First-principles data

PBEsol predicts that TiMoN2 (P-3m1) has a V/N of 9.6 Å^3/atom.
PBEsol predicts that InYB2N4 (#8) (at p = 10 GPa) has a V/N of 10.1 Å^3/atom.